DFT results

Q: What does PBEsol give for the barium strontium titanium oxide BaSr2Ti3O9 [P3m1, No. 156] (remark: doubtful: it includes the strain energy of another functional's geometry)?
A: The mixing enthalpy with respect to R3m BaTiO3 and R3m SrTiO3 is 4.416 meV/atom.